Calculated properties

Q: What does PET-OMat-S (machine-learned potential) give for TaSi4C5 (space group P3m1) (+1.5% biaxial strain in the (0001) plane)?
A: The atomic volume is 12 A^3/atom.